Simulation summary

Calculations on ottemannite ditin trisulfide (Pnma) (-1.5% (001) biaxial strain, out-of-plane dimension fixed) with r²SCAN+rVV10 yield a nearest-neighbor distance averaged over all atoms of 2.554 angstrom, a shortest Sn–neighbor distance in the first coordination shell of 2.507 angstrom and a largest Sn–ligand distance in the first coordination shell of 3.362 angstrom.
With rVV10, we obtain for MgTiAuCu (F-43m) (lattice fixed to that of MgTiAuAg) a calculated bandgap energy of 0.0 eV.